First-principles data

With r2SCAN+rVV10, we obtain for hexagonal CsZr₄N₅ (space group P6₃/mmc, No. 194) a shear modulus of 91 GPa and a Young's modulus of 231 GPa.

With r2SCAN meta-GGA, we obtain for rhombohedral RbGa₃O₅ (space group R3̄c, No. 167) a shear modulus of 78 GPa and a Young's modulus of 202 GPa.

Calculations on orthorhombic V₄Ni₂Pt₃ (space group Immm, No. 71) with r2SCAN meta-GGA yield a shear modulus of 112 GPa and a Young's modulus of 287 GPa.

With r2SCAN meta-GGA, we obtain for monoclinic PaSc₅C₅ (space group Cm, No. 8) a shear modulus of 85 GPa and a Young's modulus of 206 GPa.

Calculations on orthorhombic SrW₄Re₂N₉ (space group Amm2, No. 38) with r2SCAN meta-GGA yield a shear modulus of 97 GPa and a Young's modulus of 247 GPa.

Calculations on tetragonal Zr₃MnPd₁₂ (space group P4/mmm, No. 123) with r2SCAN meta-GGA yield a shear modulus of 82 GPa and a Young's modulus of 213 GPa.

With r2SCAN meta-GGA, we obtain for monoclinic KBa₃Cu₈S₈ (space group Pm, No. 6) a shear modulus of 29 GPa and a Young's modulus of 74 GPa.

Calculations on Li3Ni2Ga3 (space group R-3m) with r2SCAN meta-GGA yield a shear modulus of 48.2 GPa and a Young's modulus of 120 GPa.

With r2SCAN meta-GGA, we obtain for orthorhombic La₄FeIr₅ (space group Pbam, No. 55) a shear modulus of 19 GPa and a Young's modulus of 55 GPa.

Calculations on triclinic Li₃Ba₃CuZnGe₂SiS₁₂ (space group P1, No. 1) with r2SCAN meta-GGA yield a shear modulus of 25 GPa and a Young's modulus of 62 GPa.

Calculations on Ca2CdO3 (space group C2/m) with r2SCAN+rVV10 yield a shear modulus of 69 GPa and a Young's modulus of 177 GPa.

With r2SCAN meta-GGA, we obtain for monoclinic Ba₃BiO₅ (space group C2/m, No. 12) a shear modulus of 28 GPa and a Young's modulus of 76 GPa.